bare GaN(10-10), recoil ejection of N from the surface, kick along the outward normal to the N atom, which has 3 N-Ga bonds to the surface and is outermost, 0.99 nm² cell at 0 K, one trajectory after a recoil of 8.135 eV
functional: r2SCAN molecular dynamics
outward normal displacement of N at t = 5.2 fs: 0.54 angstrom
outward normal displacement of N at t = 11.2 fs: 1.07 angstrom
outward normal displacement of N at t = 17.76 fs: 1.50 angstrom
outward normal displacement of N at t = 27.1 fs: 2.02 angstrom
outward normal displacement of N at t = 37.62 fs: 2.51 angstrom
outward normal displacement of N at t = 51.27 fs: 3.03 angstrom